antipolar o-ZrO2 (100) film (Pbca, freestanding, 5 cation layers thick), pristine surface, indexed using lattice parameters 10.1, 5.3 and 5.1 Å by r2SCAN+rVV10 (remark: not checked against measurements; it may have no barrier to the lower form; only metastable) => surface energy (mean of both faces) 2.20 J/m2, energy relative to the bulk monoclinic (P21/c) phase 755.3 meV per cation, energy above the lowest structure found for this film 5 meV per cation, magnitude of the difference between its faces' vacuum levels 0.06 eV
a free-standing (010) film of 6 cation layers cut from antipolar orthorhombic (Pbca) HfO2, indexed on a 10.0 × 5.2 × 5.0 Å cell, at +1.5% biaxial strain, bare by one-shot HSE06 on r2SCAN+rVV10 orbitals and geometries (remark: not checked against measurements) => surface energy (mean of both faces, relative to the equally strained crystal) 1.55 J/m2, energy relative to the bulk monoclinic (P21/c) phase without strain 492.4 meV per cation, energy of the equally strained crystal that it was cut from relative to the bulk monoclinic (P21/c) phase without strain 73.2 meV per cation
CoSi in P213, (110) surface, outer planes as cut: CoSi/Si/Si/CoSi at depths of 0.0/0.6/1.0/1.6 Å by r2SCAN+rVV10//rev-vdW-DF2 (remark: not checked against measurements) => surface energy (at mid-range chemical potentials) 2.73 J/m2
substrate-free Hf0.5Zr0.5O2 film 6 cation layers thick, cut parallel to the (100) plane of the monoclinic P21/c crystal, cations ordered in alternating Hf and Zr planes, 2 NH3 per surface, in-plane cell area 27 Å² by r2SCAN+rVV10 (remark: not checked against measurements) => surface energy (mean of both faces, relative to the crystal and free NH3 at 0 K) 0.49 J/m2, energy relative to the bulk monoclinic (P21/c) phase and free NH3 at 0 K 139.2 meV per cation, energy change from the bare film (per NH3 taken up, negative if favorable) -1.350 eV
free-standing slab model of the anatase (I41/amd) TiO2 (001) surface containing 6 cation layers, bare surfaces by PBEsol on r2SCAN+rVV10 geometries (remark: not checked against measurements) => surface energy (mean of both faces) 1.10 J/m2, magnitude of the difference between its faces' vacuum levels 0.00 eV
isolated slab of 6 cation layers cut parallel to the (001) plane of β-Ga2O3 (space group C2/m), indexed using lattice parameters 12.2, 3.0 and 5.8 Å, 2×1 simulation cell, 2 HCl per 37 Å² added to each of the two surfaces by one-shot HSE06 on r2SCAN+rVV10 orbitals and geometries (remark: not checked against measurements) => surface energy (mean of both faces, relative to the crystal and free HCl at 0 K) -0.40 J/m2, energy relative to the bulk β (C2/m) phase and free HCl at 0 K -78.1 meV per cation, energy change from the bare film (per HCl taken up, negative if favorable) -2.151 eV
Pt2Si (101) in I4/mmm, outer planes as cut: Pt/Si/Pt/Pt at depths of 0.0/0.8/1.7/3.3 Å, axes: 4.0 × 4.0 × 6.0 Å by rev-vdW-DF2 (remark: not checked against measurements) => surface energy 1.49 J/m2
Rh (111) in Fm-3m by rev-vdW-DF2 (remark: not checked against measurements) => surface energy 2.42 J/m2
HfSi (201) in Pnma, outer planes as cut: Hf/HfSi/Si/Si at depths of 0.0/0.6/1.2/1.5 Å, axes: 6.9 × 3.8 × 5.2 Å by r2SCAN+rVV10//rev-vdW-DF2 (remark: not checked against measurements) => surface energy 2.71 J/m2
RuAl in Pm-3m, crystal surface cut parallel to the (6 5 -1) plane, non-reconstructed, misoriented from the (110) plane by LDA on rescaled PBEsol geometries (remark: not checked against measurements) => surface energy 2.79 J/m2
free-standing wz-ZnO(0001) (bulk space group P6_3mc, thickness of 3 cation layers), 2×2 slab, F⁻ on the positive side and H⁺ on the negative side, each at a coverage of 2 per 36 Å² by r2SCAN+rVV10 (remark: not checked against measurements) => surface energy (mean of both faces, relative to the crystal and free HF at 0 K) 0.45 J/m2, energy relative to the bulk wurtzite (P63mc) phase and free HF at 0 K 168.5 meV per cation
free-standing SnO2 in the rutile structure (P42/mnm, (100) slab, thickness = 6 cation layers), bare slab subjected to a biaxial strain of -2% by LDA on r2SCAN+rVV10 geometries (remark: not checked against measurements) => surface energy (mean of both faces, relative to the equally strained crystal) 1.51 J/m2, energy relative to the bulk rutile (P42/mnm) phase without strain 474.3 meV per cation, energy of the equally strained crystal that it was cut from relative to the bulk rutile (P42/mnm) phase without strain 15.9 meV per cation, magnitude of the difference between its faces' vacuum levels 0.00 eV
free-standing (110) film of 12 cation layers cut from zinc blende (F-43m) AlN, pristine surface, indexed using lattice parameters 4.4, 4.4 and 4.4 Å by r2SCAN+rVV10 (remark: not checked against measurements) => surface energy (mean of both faces) 2.75 J/m2, energy relative to the bulk wurtzite (P63mc) phase 432.5 meV per cation, energy of the crystal that it was cut from relative to the bulk wurtzite (P63mc) phase 47.6 meV per cation, magnitude of the difference between its faces' vacuum levels 0.00 eV
a free-standing (110) film of 12 cation layers cut from cubic (fluorite, Fm-3m) CeO2, bare by PBEsol on r2SCAN+rVV10 geometries (remark: not checked against measurements) => surface energy (mean of both faces) 1.15 J/m2, energy relative to the bulk cubic (fluorite, Fm-3m) phase 249.9 meV per cation, magnitude of the difference between its faces' vacuum levels 0.00 eV
a free-standing (101) film of 6 cation layers cut from rutile (P42/mnm) GeO2, 2×1 cell, with 1 H2O taken up on each face per 46 Å² cell by one-shot HSE06 on r2SCAN+rVV10 orbitals and geometries (remark: the same calculation in r2SCAN+rVV10 missed its lab check) => surface energy (mean of both faces, relative to the crystal and free H2O at 0 K) 1.16 J/m2, energy change from the bare film (per H2O taken up, negative if favorable) -1.279 eV
free-standing rock-salt (Fm-3m) MgO(100) slab with 4 cation layers, bare surfaces by PBEsol on r2SCAN+rVV10 geometries (remark: not checked against measurements) => surface energy (mean of both faces) 1.00 J/m2, energy relative to the bulk rock salt (Fm-3m) phase 273.3 meV per cation, magnitude of the difference between its faces' vacuum levels 0.00 eV
free-standing wz-GaN(10-10) (bulk space group P6_3mc, thickness of 6 cation layers), (2×1) surface cell of 33 Å², 2 H2O adsorbed per side by PBEsol on r2SCAN+rVV10 geometries (remark: the same calculation in r2SCAN+rVV10 missed its lab check) => surface energy (mean of both faces, relative to the crystal and free H2O at 0 K) -0.49 J/m2, energy change from the bare film (per H2O taken up, negative if favorable) -2.336 eV
TiN in Fm-3m, crystal surface cut parallel to the (3 -1 1) plane, miscut from (100), not reconstructed, energetically preferred edge in PBEsol at the middle of the chemical potential range, most undercoordinated atom nitrogen with 3 neighbors, 0.5 N atoms per period above the bulk-plus-terrace count by RPBE on rescaled PBEsol geometries (remark: not checked against measurements) => surface energy (chemical potentials midway between the pure elements' limits) 1.96 J/m2
NiSi2 (132), structure: fluorite (C1), reconstruction: none, vicinal to: (111), terrace termination: full Si-Ni-Si layer, edge termination: second lowest in PBEsol energy at mid-range μ, least coordinated atom: Si (CN 5), Si surplus over bulk and terraces: 1 per period by RPBE on rescaled PBEsol geometries (remark: not checked against measurements) => surface energy (chemical potentials midway between the pure elements' limits) 1.14 J/m2
Ni2Si (110) in Pnma, outer planes as cut: Ni/Ni/Ni/Ni at depths of 0.0/0.4/0.6/1.0 Å, axes: 5.0 × 3.7 × 7.0 Å by rev-vdW-DF2 (remark: not checked against measurements) => surface energy (at mid-range chemical potentials) 2.59 J/m2, surface energy (Si-poor limit) 2.44 J/m2, surface energy (Si-rich limit) 2.75 J/m2